Computed values

MoSi3C4 [#215] was studied in DFT-PBEsol (remark: not the ground state; doubtful: it includes the strain energy of another functional's geometry), where its energy of mixing from SiC and MoC in the F-43m structure equals 307.7 meV/atom.